Calculated properties

PBEsol against the same mixture gives the samarium ruthenium germanide Sm3Ru4Ge13 (space group No. 223) (compare: mixture) an energy in PBEsol above the mixture of its competing phases of 1 meV per atom. PBEsol against the same mixture relaxed again predicts that the yttrium copper antimonide Y5Cu4Sb3 (space group No. 164) (compare: mixture) has an energy in PBEsol above the mixture of its competing phases of 51 meV per atom. PBEsol against the same mixture relaxed again predicts that the tantalum indium carbide Ta6In3C4 (space group No. 187) (compare: mixture) has an energy in PBEsol above the mixture of its competing phases of 21 meV per atom. PBEsol against the same mixture relaxed again gives NdSc7Hf8N16 (space group R-3m) (compare: mixture) an energy in PBEsol above the mixture of its competing phases of 30 meV per atom.